Calculated properties

hydroxylated monoclinic HfO2(-111), with 2.3 terminal OH and 2.3 bridging OH per nm², Cl atom (bonded to Nb, and to Hf of the surface; Cl-Nb 2.51 Å, Cl-surface Hf 2.61 Å) of intact adsorbed NbCl5, coverage 0.76 per nm²
functional: r2SCAN on r2SCAN+rVV10 geometries
remark: a bond of the surface opens
Bader charge of Cl (ground state): -0.61 e
Bader charge of Cl (with the core hole, counting its charge): 0.03 e
adsorbate's gain of Bader electrons with the core hole (which overstates the charge transfer): 0.19

(101)-oriented α-cristobalite SiO2 with 4.9 single surface silanol groups per square nanometer, etch step (*O)2SiCl2 + Cl2(g) → (*O)SiCl3 + *OCl (Cl2 breaking the Si-O back bond; once the site has reacted with 1 HCl), in-plane cell area of 1.63 nm²
functional: HSE06-D3(BJ)//r2SCAN+rVV10 with a CCSD(T) cluster correction
remark: r2SCAN+rVV10 missed its lab check on barriers; a lower path may exist
activation barrier (from the adsorbed state): 3.44 eV
transition-state energy (relative to the separated reactants): 3.09 eV
reverse barrier: 1.74 eV
overall barrier (largest rise from any state to a later one): 3.44 eV

zinc-blende Ge0.5Si0.5 (space group F-43m, No. 216), Fe-on-Si substitution, ordered approximant, q = -2 defect with 4 unpaired e⁻, 1E20 defects/cc, free-carrier scattering not included
functional: HSE06 (partly with r2SCAN force constants) + T-matrix and Boltzmann transport
remark: the same calculation in r2SCAN missed its lab check on dopants that give free carriers; leaves out scattering by the defect's spin or reorientation; the real, disordered material conducts heat much less well
mean phonon-defect scattering rate (0.5 THz): 0.041 ns⁻¹
mean phonon-defect scattering rate (1 THz): 0.75 ns⁻¹
mean phonon-defect scattering rate (1.5 THz): 5.6 ns⁻¹
mean phonon-defect scattering rate (2 THz): 100 ns⁻¹
mean phonon-defect scattering rate (3 THz): 120 ns⁻¹
mean phonon-defect scattering rate (4 THz): 77 ns⁻¹

am-Ga2O3, Ga atom (bonded to 5 O at 1.90 to 2.02 Å), undefected host, quenched structure no. 7
functional: r²SCAN
remark: such values missed their lab check; a learned potential made the glass
quadrupole coupling C_Q of ⁷¹Ga: 13.3 MHz
field-gradient asymmetry η: 0.30

a free-standing (110) film of 8 cation layers cut from monoclinic (P21/c) Hf0.5Zr0.5O2, Hf and Zr in alternate planes, with 1 × (O added as a peroxide) on each face per 38 Å² cell
functional: one-shot HSE06 on r2SCAN+rVV10 orbitals and geometries
remark: not checked against measurements; the k-mesh can miss a band edge
electron affinity (from the bulk band edge, face with the higher vacuum level): 1.87 eV
electron affinity (from the bulk band edge, face with the lower vacuum level): 1.78 eV

diamond-cubic germanium, substitutional Nb atom, at the measured lattice, charge -1, spin 1, about Td symmetry, nucleus: Ge with 3 Ge at 2.44 Å and 1 Nb at 2.53 Å, 2.53 Å from the atom with the most spin, mean of 4 alike
functional: HSE
net spin on the atom (in its Voronoi cell): 0.031 electrons
net s spin on the atom (in its PAW sphere): -0.010 electrons
net p spin on the atom (in its PAW sphere): -0.022 electrons
net d spin on the atom (in its PAW sphere): 0.013 electrons

hexagonal lanthanum oxide (space group P-3m1, No. 164), F-on-O substitution, on O bonded to 6 La at 2.73 Å on average, magnetization 0 μB per cell at charge +1 and 1 μB per cell at charge 0
functional: HSE
remark: from an extrapolated curve; such values missed their lab check
relaxation energy (charge 0, from the geometry of charge +1): 0.82 eV
Huang Rhys factor (charge 0, from the geometry of charge +1): 24

gas-phase dissociative ionization e⁻ + Pt(CO)3(CNMe) → Pt(CO)3 + CNMe⁺ + 2 e⁻, CNMe: methyl isocyanide
functional: B2GP-PLYP-D3(BJ)//ωB97X-D3(BJ)
remark: not checked against measurements
thermochemical threshold energy at 0 K: 12.27 eV